Simulation summary

Ba₆RhCuAu₂ (R3, rhombohedral) was studied in DFT (r2SCAN), where its mean Bader charge (Ba) equals 1.00 e, its mean Bader charge (Rh) equals -1.86 e, its mean Bader charge (Cu) equals -1.25 e and its mean Bader charge (Au) equals -1.46 e. Sc₅Te₄ (I4/m, tetragonal) was studied in r2SCAN+rVV10, where its mean Bader charge (Sc) equals 1.21 e and its mean Bader charge (Te) equals -1.51 e. C₁₀H₆Cl₄O₂P₂ (P2₁, monoclinic) was studied in r2SCAN+rVV10, where its mean Bader charge (C) equals -0.15 e, its mean Bader charge (H) equals 0.10 e, its mean Bader charge (P) equals 3.14 e, its mean Bader charge (O) equals -1.47 e and its mean Bader charge (Cl) equals -0.61 e. Ba₂GaAsTe₅ (Pnma, orthorhombic) was studied in r2SCAN+rVV10, where its mean Bader charge (Ba) equals 1.43 e, its mean Bader charge (Ga) equals 0.62 e, its mean Bader charge (As) equals 0.13 e and its mean Bader charge (Te) equals -0.72 e. Within DFT (r2SCAN), RuIr₂Sn₇ (Fmm2, orthorhombic) is found to have a mean Bader charge (Ru) of -0.81 e, a mean Bader charge (Ir) of -1.29 e and a mean Bader charge (Sn) of 0.49 e. Within r2SCAN+rVV10, C₁₆H₉NO₆ (Pc, monoclinic) is found to have a mean Bader charge (C) of 0.25 e, a mean Bader charge (H) of 0.16 e, a mean Bader charge (O) of -0.96 e and a mean Bader charge (N) of 0.36 e. Within r2SCAN+rVV10, K2MgSnBr6 (P21/c) is found to have a mean Bader charge (K) of 0.85 e, a mean Bader charge (Mg) of 1.71 e, a mean Bader charge (Sn) of 1.21 e and a mean Bader charge (Br) of -0.77 e. Within DFT (r2SCAN), Ca5LaIn3 (P63/mcm) is found to have a mean Bader charge (Ca) of 1.23 e, a mean Bader charge (La) of 0.99 e and a mean Bader charge (In) of -2.39 e. Within DFT (r2SCAN), La3Ge3Si2 (Cmcm) is found to have a mean Bader charge (La) of 1.41 e, a mean Bader charge (Ge) of -0.91 e and a mean Bader charge (Si) of -0.74 e. Within DFT (r2SCAN), NaGdP2S6 (P-1) is found to have a mean Bader charge (Na) of 0.89 e, a mean Bader charge (Gd) of 1.97 e, a mean Bader charge (P) of 1.37 e and a mean Bader charge (S) of -0.93 e. Ba3Au3Zn2 (Cmcm) was studied in DFT (r2SCAN), where its mean Bader charge (Ba) equals 1.23 e, its mean Bader charge (Au) equals -1.16 e and its mean Bader charge (Zn) equals -0.11 e. Within DFT (r2SCAN), Sr₅Pt₂Au (I4/mcm, tetragonal) is found to have a mean Bader charge (Sr) of 1.21 e, a mean Bader charge (Pt) of -1.90 e and a mean Bader charge (Au) of -2.18 e.